DFT results

compound & system & functional & remark & result \\
\hline
clean Cu(100) surface & reaction Ru(EtCp)2 → C14H17Ru* + H* (by C-H scission; Ru(EtCp)2 = bis(ethylcyclopentadienyl)ruthenium) at a full inhibitor layer of (dimethylamino)trimethylsilane (bound by SiMe3(NMe2) → SiC5H14N* + ½ H2; 2.0 per nm²), in-plane cell area 1.01 nm² & optB88-vdW//r²SCAN+rVV10 & not checked against measurements; crowded by its periodic images & surface reaction barrier starting from the adsorbed state 2.33 eV \\
a-SiO₂ with a surface OH coverage of 4.1 per nm² & HfCl4 adsorbed on a full inhibitor layer of octylphosphonic acid (bound by OctPO3H2 + OH* → PC8H18O3* + H2O; 4.1 per nm²), in-plane cell area 1.45 nm² & transition-state theory on HSE06-D3(BJ)//r²SCAN+rVV10 & not checked against measurements; one patch of a glass that a learned potential made; the slab has a lower form; with estimated vibrations & activation energy of non-dissociative desorption at 250 °C (Arrhenius) 0.46 eV; log10 of the first-order rate constant for molecular desorption in s⁻¹ at 150 °C 10.9; log10 of the first-order rate constant for molecular desorption in s⁻¹ at 250 °C 12.0; log10 of the first-order rate constant for molecular desorption in s⁻¹ at 350 °C 12.7 \\
clean Mo(110) surface & triisobutylaluminium adsorbed on a full inhibitor layer of butanethiol (bound by BuSH → C4H9S* + ½ H2; 5.9 per nm²), 1.54 nm² surface unit cell, gas-phase pressure of 10 Pa & transition-state theory on optB88-vdW//r²SCAN+rVV10 & not checked against measurements; with estimated vibrations & log10 of the equilibrium fractional coverage of the molecular (non-dissociated) precursor state at 250 °C, ignoring its reactions -7.1 \\
clean W(110) surface & reaction Hf(NMe2)4 → Hf(NMe2)3* + NMe2* (Hf(NMe2)4 = tetrakis(dimethylamido)hafnium) at a full inhibitor layer of (dimethylamino)dimethyl(octyl)silane (bound by SiMe2(nOct)(NMe2) → SiC11H26N* + CH3*; 1.3 per nm²), in-plane cell area 1.48 nm² & r²SCAN+rVV10 & not checked against measurements; an unconfirmed saddle; the inhibitors move aside, over an unknown barrier & E_TS − E(separated reactants) 1.21 eV; surface reaction barrier starting from the adsorbed state 1.97 eV; TS energy on the inhibited surface relative to that on the uninhibited surface, each at its best site 4.80 eV \\
a-HfO₂ with a surface OH coverage of 6.7 per nm² & reaction O-H* + GeCl4 → O-GeCl3* + HCl, in-plane cell area 1.19 nm² & rev-vdW-DF2//r²SCAN+rVV10 & r2SCAN+rVV10 missed its lab check on barriers; a higher saddle may lie on the way; one patch of a glass that a learned potential made; the saddle may be that of another motion & surface reaction barrier starting from the adsorbed state 0.51 eV; E_TS − E(separated reactants) -0.49 eV \\
clean TiN(100) surface & H2 adsorbed on a full inhibitor layer of 1,3-dimethylimidazol-2-ylidene (bound by IMe → C5H7N2* + ½ H2; 3.4 per nm²), 1.78 nm² surface unit cell, gas-phase pressure of 10 Pa & transition-state theory on rev-vdW-DF2//r²SCAN+rVV10 & r2SCAN+rVV10 missed its lab check on layers' densities and losses & log10 of the equilibrium fractional coverage of the molecular (non-dissociated) precursor state at 250 °C, ignoring its reactions -7.8 \\
clean Ru(0001) surface & reaction HfCp2Me2 → C12H15Hf* + H* (by C-H scission; HfCp2Me2 = bis(cyclopentadienyl)dimethylhafnium) at a full inhibitor layer of (dimethylamino)trimethylsilane (bound by SiMe3(NMe2) → SiC5H14N* + ½ H2; 1.9 per nm²), less one molecule per cell,, 1.57 nm² surface unit cell, gas-phase pressure of 10 Pa & transition-state theory on rev-vdW-DF2//r²SCAN+rVV10 & not checked against measurements; an unconfirmed saddle; no path to this product was searched; the inhibitors move aside, over an unknown barrier; with estimated vibrations & lg(k_rev/s⁻¹), T = 250 °C 2.2 \\
clean RuO₂(110) surface & reaction Hf(NMe2)4 → Hf(NMe2)3* + NMe2* (Hf(NMe2)4 = tetrakis(dimethylamido)hafnium), 1.18 nm² surface unit cell, gas-phase pressure of 10 Pa & transition-state theory on rev-vdW-DF2//r²SCAN+rVV10 & this method missed its lab check on sticking probabilities; an upper limit; its electronic state is in doubt; no saddle was found; r2SCAN+rVV10's magnetism here may be an artefact & log10 of the net rate per site in s⁻¹ at 150 °C, for this reaction in the absence of competing ones 4.1; log10 of the net rate per site in s⁻¹ at 250 °C, for this reaction in the absence of competing ones 4.1; log10 of the net rate per site in s⁻¹ at 350 °C, for this reaction in the absence of competing ones 4.0; log10 of the net rate per site in s⁻¹ at 450 °C, for this reaction in the absence of competing ones 4.0 \\
bare cubic TaN(100), distorted & reaction Hf(NMe2)4 → C8H23HfN4* + H* (by C-H scission, on the surface's metal atoms; Hf(NMe2)4 = tetrakis(dimethylamido)hafnium), in-plane cell area 1.54 nm² & rev-vdW-DF2//r²SCAN+rVV10 & r2SCAN+rVV10 missed its lab check on barriers; a structure isn't fully relaxed; includes a rearrangement of the surface; its electronic state is in doubt; the ideal slab's distortion is peculiar to this cell & surface reaction barrier starting from the adsorbed state 0.56 eV \\
a-MoO₃ with 4.1 OH/nm² (Mo native oxide model) & reaction O-H* + RuCp2 → O-Ru(C5H5)* + CpH (RuCp2 = bis(cyclopentadienyl)ruthenium), in-plane cell area 1.46 nm² & rev-vdW-DF2//r²SCAN+rVV10 & r2SCAN+rVV10 missed its lab check on barriers; from a constrained structure, not a true saddle; its electronic state is in doubt; one patch of a glass that a learned potential made & E_TS − E(separated reactants) 1.13 eV \\
amorphous Si₃N₄ surface with 4.3 NH₂ nm⁻² and 4.3 NH nm⁻² & reaction N-H* + Si(NCO)4 → N-Si(NCO)3* + HNCO, 1.16 nm² surface unit cell, gas-phase pressure of 10 Pa & transition-state theory on rev-vdW-DF2//r²SCAN+rVV10 & this method missed its lab check on sticking probabilities; its edge-sharing tetrahedra may be unusually reactive; one patch of a glass that a learned potential made; the slab has a lower form & activation energy for reaction out of the adsorbed state from the Arrhenius equation at 250 °C 0.40 eV; log10(k/s⁻¹) from the adsorbed state at 250 °C 7.3; lg(k_rev/s⁻¹), T = 250 °C 3.0; log10 of the reaction probability at 250 °C -5.3 \\
amorphous TiO2 with 4.1 OH per nm², carrying the product of Mo(C6H6)2 → Mo(C6H6)* + C6H6 & H2 adsorbed, 1.46 nm² cell & transition-state theory on rev-vdW-DF2//r²SCAN+rVV10 & not checked against measurements; one patch of a glass that a learned potential made; the precursor's own reaction is doubtful & activation energy of non-dissociative desorption at 250 °C (Arrhenius) 0.51 eV; log10 of the first-order rate constant for molecular desorption in s⁻¹ at 150 °C 9.4; log10 of the first-order rate constant for molecular desorption in s⁻¹ at 250 °C 10.6; log10 of the first-order rate constant for molecular desorption in s⁻¹ at 350 °C 11.4; log10 of the first-order rate constant for molecular desorption in s⁻¹ at 450 °C 11.9 \\